Computed values

Compound, Space group, Case, Functional, Remark, Result, expt.
Y4BiTe3, Cmmm, "neutral Te-on-Bi antisite, 32-atom cell", DFT (PBEsol), -, DOS near E_F (about ±0.4 eV) 0.530 states/eV per atom, -
CaIn4MnS8, R3m, "Ti incorporated on the In sublattice (4-fold site), 1 of 8 replaced", DFT (PBEsol), not the ground state, DOS near E_F (about ±0.4 eV) 0.227 states/eV per atom; degree of spin polarisation around E_F 36.58 %; net μ_spin per cell 10.69 μB; largest local magnetic moment (spin contribution) 4.202 μB, -
LaAu, Pnma, -, DFT (r2SCAN), -, volume 27.5 Å3/atom, -
Co2FeSb2Sc, Pmn21, "Pd incorporated on the Co sublattice (next to 1 Fe, 4 Sb and 3 Sc), 1 of 8 replaced", PET-OMat-S (machine-learned potential), -, substitution energy -0.60 eV, -
Mg2Th, Fd-3m, "neutral B interstitial, 24-atom cell, Mg-rich", DFT (PBEsol), -, formation energy E_f 1.16 eV, -
KO3I, P21/m, -, HSE06@PBE, -, calculated band gap 4.07 eV, "KO3I (P1): optical gap 4.02 eV (single crystal, 298 K, optical absorption edge)"
ordered AlAs0.8Sb0.2, Cm, "Si incorporated on the As sublattice (site 2 of 2), 1 of 12 replaced", DFT (r2SCAN), -, lattice parameter a 7.070 Å; lattice parameter b 20.44 Å; length of lattice vector c 4.072 Å; average distance from the dopant site to its 4 nearest neighbors 2.428 Å; change in average atomic volume 0.136 %, -
GaTe5Y6, C2/m, "La incorporated on the Y sublattice (site 1 of 2), 1 of 18 replaced", hybrid DFT (HSE06), -, substitution energy -0.36 eV, -
spinel Cu2GeO4, -, "Ni incorporated on the Cu sublattice, 1 of 8 replaced", HISS, not the ground state, calculated largest energy gap near the Fermi level 4.134 eV; calculated occupied-unoccupied gap 4.134 eV; net μ_spin per cell 9 μB; largest local magnetic moment (spin contribution) 1.760 μB, -
Al2Cu3Hf2Ni, P3m1, "Sc incorporated on the Hf sublattice (14-fold site), 1 of 8 replaced", DFT (r2SCAN), -, lattice parameter a 4.154 Å; length of lattice vector c 7.921 Å; average distance from the dopant site to its 14 nearest neighbors 2.893 Å; change in average atomic volume 0.225 %, -
(10-10) SnYbZn surface, P63mc, 15.9 Å thick, hybrid DFT (HSE06), doubtful: it includes the strain energy of another functional's geometry, surface energy per unit area 1.26 J m⁻², -
AsGa6In2P7, Cm, -, r²SCAN+D3(BJ), -, calculated largest energy gap near the Fermi level 1.397 eV; calculated occupied-unoccupied gap 1.397 eV, -
ordered In0.2Ga0.8Sb, I-4, -, DFT (r2SCAN), -, calculated smallest direct gap 0.305 eV, -
(100) CuEuGa3 surface, I4mm, 4.2 Å thick, PET-OMat-S (machine-learned potential), not the ground state, surface energy per unit area 0.85 J m⁻², -
Nb5Mn, P4/mmm, -, MACE-MPA-0 (machine-learned potential), -, lowest zone-centre optic mode frequency (negative when imaginary) 68.16 cm-1, -
AuBaSn, Imm2, "neutral Au-site vacancy, supercell of 24 atoms", r²SCAN+D3(BJ), -, DOS near E_F (about ±0.4 eV) 0.281 states/eV per atom, -
Ir3Co4, I4/mmm, -, PBEsol+DMFT, -, maximum PM-phase persistent d-shell moment 0.966 μB; largest instantaneous d-shell magnetic moment 1.691 μB; quasiparticle mass renormalization 2.510, -
mitrofanovite Pt3Te4, R-3m, "Li incorporated on the Pt sublattice (next to 3 Pt and 3 Te), 1 of 12 replaced", DFT (PBEsol), -, DOS near E_F (about ±0.4 eV) 0.379 states/eV per atom, -
FePd3, P63/mmc, "Cu incorporated on the Fe sublattice, 1 of 6 replaced", r²SCAN+rVV10, doubtful: it includes the strain energy of another functional's geometry, substitution energy 0.48 eV, -
Y7Pd2S2, -, "(010) film, about 15 Å thick (on the ordered crystal's own axes)", hybrid DFT (HSE06), -, DOS near E_F (about ±0.2 eV) 0.779 states/eV per atom, -
O5VY2, C2/c, "P incorporated on the vanadium sublattice, 1 of 4 replaced", DFT (r2SCAN), -, lattice parameter a 15.01 Å; lattice parameter b 6.762 Å; length of lattice vector c 10.34 Å; average distance from the dopant site to its 4 nearest neighbors 1.545 Å; change in average atomic volume -1.060 %, -
AlAs2In5P4, Pm, "neutral P-on-As antisite (next to 2 Al and 2 In), supercell of 24 atoms", DSH, -, calculated largest energy gap near the Fermi level 1.443 eV; calculated occupied-unoccupied gap 1.443 eV, -
(100) Ge2RhYZn surface, I-4m2, 8.0 Å thick, r²SCAN+rVV10, -, surface energy per unit area 1.61 J m⁻², -
(11-20) CoCuS2 surface, R-3m, 5.0 Å thick, DFT (PBEsol), -, WF 5.17 eV, -
Be5S8Te2Zn5, Cm, "Cu incorporated on the Zn sublattice (site 3 of 5), 1 of 10 replaced", RS-DDH, doubtful, net μ_spin per cell 0.000 μB; largest local magnetic moment (spin contribution) 0.124 μB, -
AgMnSe2, R3m, -, PET-OMat-S (machine-learned potential), not the ground state, bulk modulus 57 GPa, -
Ca3STe2, P63/mmc, "(10-10) surface, 3.7 Å film", hybrid DFT (HSE06), -, average nearest-neighbor distance 2.849 Å; film thickness t from the outermost nuclear positions 4.676 Å; shortest interatomic contact 2.789 Å, -
GaIn2Mg5, C2/m, "neutral native Mg interstitial, 32-atom simulation cell, with respect to the elemental phases", DFT (PBEsol), -, formation energy E_f 0.89 eV, -
Bi3In3Se4Te2, P1, -, DFT (PBEsol), -, bulk modulus 30 GPa, -
Pb2SSc6, P-3m1, -, AM05, -, DOS near E_F (about ±0.4 eV) 1.175 states/eV per atom, -
AlCo2Si2, P-3m1, "As incorporated on the Si sublattice, 1 of 18 replaced", BEEF-vdW, -, DOS near E_F (about ±0.4 eV) 0.337 states/eV per atom, -
(11-20) AuBa2Ca surface, R3m, 6.7 Å thick, SOGGA, doubtful: it includes the strain energy of another functional's geometry, surface energy per unit area 0.48 J m⁻², -